First-principles data

Within RPBE-D3//r2SCAN+rVV10, MoO2Cl2 adsorbed on Br-terminated Si(100)-(2×1) with one Br per dimer atom (undissociated, 0.85 molecules/nm²) (remark: not checked against measurements; at best metastable, as a reacted form is lower in r2SCAN+rVV10) is found to have an adsorption energy (negative if bound) of -0.34 eV.

EtOH adsorbed on bare β-Si3N4(10-10) (undissociated, 0.76 molecules/nm²) was studied in RPBE-D3//r2SCAN+rVV10 (remark: not checked against measurements; a bond of the surface opens), where its adsorption energy (negative if bound) equals -1.78 eV.

CH4 adsorbed on chlorinated α-Al2O3(0001), with 5.1 terminal Cl and 5.1 bridging OH per nm² (coverage 0.73 per nm², intact) was studied in r2SCAN+rVV10 (remark: not checked against measurements), where its adsorption energy (negative if bound) equals -0.08 eV.

SiH2(NEt2)2 adsorbed on fluorinated bixbyite In2O3(111), with 3.4 bridging F per nm² (undissociated, 0.56 molecules/nm²) was studied in rev-vdW-DF2//r2SCAN+rVV10 (remark: not checked against measurements; at best metastable, as a reacted form is lower in r2SCAN+rVV10; a bond of the surface opens), where its adsorption energy (negative if bound) equals -1.47 eV.

Within rev-vdW-DF2, HiPr-amd adsorbed on Ni/Si-terminated NiSi(010) (axes b < a < c) (HiPr-amd: N,N'-diisopropylacetamidine) (remark: this method missed its lab check) is found to have an adsorption energy E_ads (negative = bound) of -2.32 eV and a formation energy taking CH4(g), NH3(g) and H2(g) as reference states of 4.37 eV.

CH3CH2I adsorbate on Ru(0001) with a preadsorbed Me-amd density of 3.1 nm⁻² (1.59 nm² cell, Me-amd: N,N'-dimethylacetamidinate) was studied in r2SCAN+rVV10//rev-vdW-DF2 (remark: the same calculation in rev-vdW-DF2 missed its lab check on clean surfaces), where its adsorption energy E_ads (negative = bound) equals -0.86 eV.

Within rev-vdW-DF2, AlCl3 adsorbed on Al-terminated Al3Ta(110) precovered with 8.6 F per nm² (1.4 nm² cell) (remark: this method missed its lab check on clean surfaces; the surface itself rearranges) is found to have an adsorption energy E_ads (negative = bound) of -1.33 eV.

Within optB88-vdW//rev-vdW-DF2, Al(CH3)2Cl adsorbed on Al/Sc-terminated Al3Sc(111) precovered with 16.4 Al per nm² (1.16 nm² cell) (remark: the same calculation in rev-vdW-DF2 missed its lab check on clean surfaces; the surface itself rearranges; an adsorbed state may be short-lived) is found to have an adsorption energy E_ads (negative = bound) of -1.53 eV.